Computed values

According to G0W0@ωB97X-D3(BJ)//ωB97X-D3(BJ), gaseous InMe(nPr) (name: methyl(propyl)indium) (remark: not checked against measurements) has an ionization energy of occupied level 7, counted from the highest, degenerate levels grouped of 12.4 eV, an ionization energy of occupied level 8, counted from the highest, degenerate levels grouped of 12.9 eV, an ionization energy of occupied level 9, counted from the highest, degenerate levels grouped of 13.6 eV, an ionization energy of occupied level 10, counted from the highest, degenerate levels grouped of 13.8 eV, an ionization energy of occupied level 11, counted from the highest, degenerate levels grouped of 15.1 eV and an ionization energy of occupied level 12, counted from the highest, degenerate levels grouped of 15.6 eV.
At the r2SCAN ΔSCF on r2SCAN+rVV10 geometries level, a Ta atom (in a molecule with no bond to the surface; bonded to 5 N) of intact adsorbed Ta(NMe2)5 on Si(100)-(2×1) with two H atoms per dimer, one at each end (coverage = 0.85/nm2) (remark: its lab check passed, but had no case like this; its calibration, in a metal, may not carry over; less sure for a transition metal in a compound) shows a BE(Ta 4f7/2) relative to E_vac of the surface prior to adsorption (single-line experimental calibration) of 28.69 eV.